Q: What does r2SCAN give for lutetium-doped zinc blende Ga0.75Sc0.25N, 8.33 at.% on the cation sublattice (stress-free, one quasi-random Ga32Sc12Lu4N48 cell) (remark: not checked against measurements)?
A: The ΔE relative to wurtzite is 67.4 meV per formula unit.

Q: What does HSE06 on r2SCAN+rVV10 geometries give for GaN in the sodium chloride structure with Mg occupying 4.17% of the cation positions and O occupying 4.17% of the anion positions (stress-free, one quasi-random Ga46Mg2N46O2 cell) (remark: the same calculation in r2SCAN+rVV10 missed its lab check)?
A: The ΔE relative to wurtzite is 876.3 meV per formula unit.

Task: estimate the HSE06 on r2SCAN+rVV10 geometries result for h-BN-like AlN with 12.5% Sc substitution on the cation sublattice, layers constrained to be planar (stress-free, one quasi-random Al42Sc6N48 cell) (remark: not checked against measurements).
Answer: ΔE relative to wurtzite 153.3 meV per formula unit

Task: estimate the r2SCAN+rVV10 result for Mg-Zr co-doped h-BN-like GaN (12.5% Mg, 12.5% Zr of cation sites), constrained to be planar (stress-free, one quasi-random Ga36Mg6Zr6N48 cell) (remark: not checked against measurements).
Answer: ΔE relative to wurtzite 274.4 meV per formula unit

Task: estimate the LDA result for NaCl-type AlN with 4.17% Mg and 2.08% V substitution on the cation sublattice (stress-free, one quasi-random Al45Mg2VN48 cell) (remark: the same calculation in r2SCAN+rVV10 missed its lab check).
Answer: ΔE relative to wurtzite 164.2 meV per formula unit

Task: estimate the LDA result for rocksalt-structured Al0.83Sc0.17N with substitutional Lu at a cation fraction of 4.17% (stress-free, one quasi-random Al38Sc8Lu2N48 cell) (remark: the same calculation in r2SCAN+rVV10 missed its lab check).
Answer: ΔE relative to wurtzite 118.7 meV per formula unit

Task: estimate the LDA result for NaCl-type GaN with 25% Ca and 12.5% Ta substitution on the cation sublattice (stress-free, one quasi-random Ga30Ca12Ta6N48 cell) (remark: the same calculation in r2SCAN+rVV10 missed its lab check).
Answer: ΔE relative to wurtzite 237.4 meV per formula unit

Task: estimate the PBEsol result for rocksalt-structured Al0.75Sc0.25N with substitutional Lu at a cation fraction of 8.33% (stress-free, one quasi-random Al32Sc12Lu4N48 cell) (remark: the same calculation in r2SCAN+rVV10 missed its lab check).
Answer: ΔE relative to wurtzite 76.7 meV per formula unit